Computed values

Calculations on Pd at the Cu Σ11 (332) symmetric tilt GB with [1-10] tilt axis (fcc) (one solute per 1.20 nm² of GB, occupying the most loosely packed Cu site) with r2SCAN (remark: this method missed its lab check) yield an energy change on moving the solute from a substitutional site in bulk Cu to the segregation site of -0.26 eV.